DFT results

When an O atom (bonded to 2 In and 1 Ga; 2.88 Å from the defect) at an O vacancy (charge 0; the missing O was bonded to 1 In and 2 Ga; nearest metals Ga at 1.4 Å, In at 1.9 Å, Ga at 2.2 Å, In at 3.6 Å and Ga at 3.7 Å) in amorphous In-Ga oxide (In:Ga = 1:1) is calculated with r2SCAN (remark: not checked against measurements; a learned potential made the glass; with the core hole its sign may differ), the initial-state ΔBE(O 1s) vs. the O mean in the defect-free film is -0.40 eV and the initial-state O 1s core-level binding energy shift relative to the same atom in the defect-free structure is 0.08 eV.
We ran r2SCAN on an O atom (bonded to 2 Ga and 1 Zn; 2.85 Å from the defect) at an O vacancy holding two H (charge 0; as two H on metals; the missing O was bonded to 2 Ga and 1 Zn; nearest metals Ga at 1.8 Å, Zn at 2.0 Å, Zn at 3.0 Å, Zn at 3.1 Å and Ga at 3.2 Å) in amorphous Ga-Zn-O with Ga:Zn = 1:1 (remark: not checked against measurements; a learned potential made the glass; includes a lasting rearrangement of the glass; with the core hole its sign may differ) and found that its initial-state ΔBE(O 1s) vs. the O mean in the defect-free film is 0.06 eV and its initial-state O 1s core-level binding energy shift relative to the same atom in the defect-free structure is -0.10 eV.
We ran r2SCAN on an O atom (bonded to 1 In, 1 Ga and 2 Zn; 3.15 Å from the defect) at an O vacancy (charge 0; the missing O was bonded to 2 In and 2 Zn; nearest metals In at 1.3 Å, Zn at 2.1 Å, In at 2.4 Å, Zn at 3.1 Å and Zn at 3.1 Å) in amorphous InGaZnO_x (In/Ga/Zn molar ratio 2/1/3) (remark: not checked against measurements; a learned potential made the glass; with the core hole its sign may differ) and found that its initial-state ΔBE(O 1s) vs. the O mean in the defect-free film is 0.92 eV and its initial-state O 1s core-level binding energy shift relative to the same atom in the defect-free structure is 0.14 eV.
When an O atom (bonded to 3 In and 1 Ga; 3.56 Å from the defect) at interstitial H (charge -1; as H on metal; nearest metals Ga at 1.7 Å, In at 2.1 Å, Ga at 2.5 Å, Ga at 3.1 Å and Ga at 3.4 Å) in amorphous In-Ga-O with In:Ga = 1:2 is calculated with r2SCAN (remark: not checked against measurements; a learned potential made the glass; usually not the lowest form at this charge; without the cell's charged background, about 0.2 eV higher per unit of positive charge; with the core hole its sign may differ), the initial-state ΔBE(O 1s) vs. the O mean in the defect-free film is -0.01 eV and the initial-state O 1s core-level binding energy shift relative to the same atom in the defect-free structure is -0.03 eV.
When an O atom (bonded to 1 In and 3 Zn; 2.63 Å from the defect) at interstitial H (charge +1; as a hydroxyl; nearest metals Zn at 2.4 Å, Zn at 2.5 Å, Zn at 2.6 Å, Zn at 2.7 Å and In at 2.7 Å) in amorphous In-Zn-O with In:Zn = 1:2 is calculated with r2SCAN (remark: not checked against measurements; a learned potential made the glass; without the cell's charged background, about 0.2 eV higher per unit of positive charge; with the core hole its sign may differ), the initial-state ΔBE(O 1s) vs. the O mean in the defect-free film is 0.15 eV and the initial-state O 1s core-level binding energy shift relative to the same atom in the defect-free structure is 0.18 eV.
When an O atom (bonded to 4 In; 3.60 Å from the defect) at an O vacancy holding one H (charge +1; as H on metal; the missing O was bonded to 4 In; nearest metals In at 1.9 Å, In at 2.4 Å, In at 2.4 Å, In at 2.8 Å and Zn at 3.5 Å) in amorphous In-Zn-O with In:Zn = 2:1 is calculated with r2SCAN (remark: not checked against measurements; a learned potential made the glass; without the cell's charged background, about 0.2 eV higher per unit of positive charge; with the core hole its sign may differ), the initial-state ΔBE(O 1s) vs. the O mean in the defect-free film is 0.38 eV and the initial-state O 1s core-level binding energy shift relative to the same atom in the defect-free structure is 0.08 eV.
We ran r2SCAN on an O atom (bonded to 2 In and 1 Ga; 3.42 Å from the defect) at interstitial H (charge -1; as a hydroxyl; nearest metals In at 2.6 Å, In at 2.6 Å, In at 2.8 Å, In at 2.9 Å and In at 3.3 Å) in amorphous In-Ga-O with In:Ga = 2:1 (remark: not checked against measurements; a learned potential made the glass; metals trap two of the electrons, and in HSE06 such forms are almost never as stable as charge +1; without the cell's charged background, about 0.2 eV higher per unit of positive charge; with the core hole its sign may differ) and found that its initial-state ΔBE(O 1s) vs. the O mean in the defect-free film is -0.74 eV and its initial-state O 1s core-level binding energy shift relative to the same atom in the defect-free structure is 0.12 eV.
When an O atom (bonded to 1 In, 1 Ga and 2 Zn; 3.21 Å from the defect) at an O vacancy with one H 4.3 Å away (charge +1; as H on metal; the missing O was bonded to 3 Ga and 1 Zn; the metals nearest to the vacant site are Ga at 2.1 Å, Zn at 2.2 Å, Ga at 2.4 Å, Ga at 2.5 Å and Ga at 3.1 Å) in low-density non-crystalline InGaZnO₄ (mass density 5.53 g/cm³) is calculated with r2SCAN (remark: not checked against measurements; a learned potential made the glass; the structure isn't a minimum in HSE06; without the cell's charged background, about 0.2 eV higher per unit of positive charge; with the core hole its sign may differ), the initial-state ΔBE(O 1s) vs. the O mean in the defect-free film is 0.74 eV and the initial-state O 1s core-level binding energy shift relative to the same atom in the defect-free structure is 0.23 eV.